DFT results

HfTiMo₂N₂ [Pm, no. 6], point defect Ti_Hf⁰, 24-atom cell, from the pure elements by r²SCAN -> formation energy -0.28 eV
In₆AlSb₇ [I4̄m2, no. 119], point defect V_In⁰ (site 2 of 3), 28-atom cell, from the pure elements by HSE (remark: doubtful: it includes the strain energy of another functional's geometry) -> formation energy 3.32 eV